Computed values

the gas-phase dissociation CoCp(C4H6)⁺ → CoCp⁺ + 1,3-C4H6 (ligand: butadiene) was studied in ωB97M-V//ωB97X-D3(BJ) (remark: not checked against measurements; the double hybrid and the other functionals disagree), where its D(0 K) equals 2.48 eV.

Within ωB97M-V//ωB97X-D3(BJ), the gas-phase dissociation IrCp(NCMe)⁻ → IrCp⁻ + MeCN (NCMe: acetonitrile) (remark: not checked against measurements; the ion may have a lower form) is found to have a D(0 K) of 2.44 eV.

Within ωB97M-V//ωB97X-D3(BJ), the gas-phase dissociation PdF(acac)⁻ → Pd(acac) + F⁻ (acac: acetylacetonato) (remark: not checked against measurements) is found to have a D(0 K) of 2.40 eV.

Within ωB97M-V//ωB97X-D3(BJ), the gas-phase dissociation PMe2(tBu)⁺ → PMe(tBu) + CH3⁺ (remark: not checked against measurements) is found to have a D(0 K) of 5.37 eV.

the gas-phase dissociation MgCl(NEtMe)⁺ → Mg(NEtMe)⁺ (rearranged) + Cl was studied in ωB97M-V//ωB97X-D3(BJ) (remark: not checked against measurements), where its D(0 K) equals 4.04 eV.

Within ωB97M-V//ωB97X-D3(BJ), the gas-phase dissociation Zr(NHtBu)(OMe)3⁻ → Zr(OMe)3 + NHtBu⁻ (remark: not checked against measurements; the ion is at best metastable) is found to have a D(0 K) of 2.77 eV.

the gas-phase dissociation Co(CO)(NO)(py)⁺ → Co(NO)(py) + CO⁺ (py: pyridine) was studied in ωB97M-V//ωB97X-D3(BJ) (remark: not checked against measurements; the double hybrid and the other functionals disagree; spin-contaminated), where its D(0 K) equals 9.24 eV.

the gas-phase dissociation WCl5(NEt2)⁻ → WCl5⁻ + NEt2 was studied in ωB97M-V//ωB97X-D3(BJ) (remark: not checked against measurements; far from the other functionals), where its D(0 K) equals 2.26 eV.

Within ωB97M-V//ωB97X-D3(BJ), the gas-phase dissociation Ni(vtms)(CO)3⁺ → Ni(CO)3 + SiMe3(vinyl)⁺ (vtms: vinyltrimethylsilane) (remark: not checked against measurements; the double hybrid and the other functionals disagree) is found to have a D(0 K) of 2.85 eV.

the gas-phase dissociation SbCl3(thf)⁺ → SbCl2(thf) + Cl⁺ (thf: tetrahydrofuran) was studied in ωB97M-V//ωB97X-D3(BJ) (remark: not checked against measurements), where its D(0 K) equals 7.33 eV.

Within ωB97M-V//ωB97X-D3(BJ), the gas-phase dissociation MnCp(CO)2(NCMe)⁺ → MnCp(CO)(NCMe) + CO⁺ (NCMe: acetonitrile) (remark: not checked against measurements; the double hybrid and the other functionals disagree; a ground state's spin is unsure) is found to have a D(0 K) of 9.70 eV.

Within ωB97M-V//ωB97X-D3(BJ), the gas-phase dissociation VCl3(NiPr2)⁺ → VCl3 + NiPr2⁺ (rearranged) (remark: not checked against measurements; the double hybrid and the other functionals disagree; the ion is at best metastable) is found to have a D(0 K) of -1.06 eV.

the gas-phase dissociation SiF3(iPr-amd)⁻ → SiF3⁻ + iPr-amd (iPr-amd: N,N'-diisopropylacetamidinato) was studied in ωB97M-V//ωB97X-D3(BJ) (remark: not checked against measurements; the ion is at best metastable; a dipole-bound anion wouldn't show in this basis), where its D(0 K) equals 2.26 eV.

Within ωB97M-V//ωB97X-D3(BJ), the gas-phase dissociation As(NH2)(NHtBu)2⁺ → As(NHtBu)2⁺ + NH2 (remark: not checked against measurements) is found to have a D(0 K) of 1.16 eV.

Within ωB97M-V//ωB97X-D3(BJ), the gas-phase dissociation Y(NH2)(NEtMe)2⁻ → Y(NH2)(NEtMe) + NEtMe⁻ (remark: not checked against measurements) is found to have a D(0 K) of 3.26 eV.

Within ωB97M-V//ωB97X-D3(BJ), the gas-phase dissociation CrCp(NH2)⁻ → Cr(NH2) + Cp⁻ (remark: not checked against measurements) is found to have a D(0 K) of 1.99 eV.

the gas-phase dissociation BCl(NMe2)⁺ → BCl + NMe2⁺ (rearranged) was studied in ωB97M-V//ωB97X-D3(BJ) (remark: not checked against measurements), where its D(0 K) equals 3.04 eV.

the gas-phase dissociation Co(acac)(C2H4)⁻ → Co(C2H4)⁻ + acac (acac: acetylacetonato) was studied in ωB97M-V//ωB97X-D3(BJ) (remark: not checked against measurements; a ground state's spin is unsure; spin-contaminated), where its D(0 K) equals 4.51 eV.

Within ωB97M-V//ωB97X-D3(BJ), the gas-phase dissociation SiCl(NMe2)2⁺ → SiCl(NMe2) + NMe2⁺ (rearranged) (remark: not checked against measurements) is found to have a D(0 K) of 1.87 eV.

Within ωB97M-V//ωB97X-D3(BJ), the gas-phase dissociation WCl5(NMe3)⁺ → WCl4(NMe3)⁺ + Cl (remark: not checked against measurements; far from the other functionals) is found to have a D(0 K) of 1.74 eV.

the gas-phase dissociation SbCl3(NMe3)⁺ (in loosely held pieces) → SbCl2(NMe3)⁺ + Cl was studied in ωB97M-V//ωB97X-D3(BJ) (remark: not checked against measurements), where its D(0 K) equals 1.70 eV.

the gas-phase dissociation Ni(OH)(dmamp)⁻ → Ni(dmamp)⁻ + OH (dmamp: 1-dimethylamino-2-methyl-2-propoxo) was studied in ωB97M-V//ωB97X-D3(BJ) (remark: not checked against measurements; a ground state's spin is unsure), where its D(0 K) equals 4.51 eV.

the gas-phase dissociation Co(CO)(NO)(PMe3)⁻ → Co(CO)(NO)⁻ + PMe3 was studied in ωB97M-V//ωB97X-D3(BJ) (remark: not checked against measurements; spin-contaminated), where its D(0 K) equals 0.74 eV.

Within ωB97M-V//ωB97X-D3(BJ), the gas-phase dissociation La(NH2)(OEt)2⁻ → La(OEt)2 + NH2⁻ (remark: not checked against measurements) is found to have a D(0 K) of 3.55 eV.

the gas-phase dissociation RuH(hfac)(CO)2⁺ → RuH(CO)2⁺ + hfac (hfac: hexafluoroacetylacetonato) was studied in ωB97M-V//ωB97X-D3(BJ) (remark: not checked against measurements), where its D(0 K) equals 3.08 eV.

the gas-phase dissociation Ni(Me-amd)2⁻ → Ni(Me-amd) + Me-amd⁻ (Me-amd: N,N'-dimethylacetamidinato) was studied in ωB97M-V//ωB97X-D3(BJ) (remark: not checked against measurements), where its D(0 K) equals 2.17 eV.